{"compound": "freestanding ZrO2 membrane with (100) faces and 6 cation layers, derived from the monoclinic P21/c polymorph", "system": "2 added O (peroxo) per side per 28 Å² cell", "method": "r2SCAN+rVV10", "remark": "not checked against measurements", "surface stress along the cell's 5.23 Å edge (positive if tensile) [N/m]": 0.53, "surface stress perpendicular to the cell's 5.23 Å edge (positive if tensile) [N/m]": 1.26, "magnitude of the shear surface stress along the cell's 5.23 Å edge [N/m]": 1.36}
{"compound": "free-standing SnO2(110) (α-PbO2-type parent phase, Pbcn, No. 60, thickness of 3 cation layers)", "system": "bare slab, Miller indices for a 4.7 × 5.7 × 5.2 Å cell", "method": "r2SCAN+rVV10", "remark": "not checked against measurements", "surface stress along the cell's 5.23 Å edge (positive if tensile) [N/m]": -1.70, "surface stress perpendicular to the cell's 5.23 Å edge (positive if tensile) [N/m]": -0.95, "magnitude of the shear surface stress along the cell's 5.23 Å edge [N/m]": 0.00}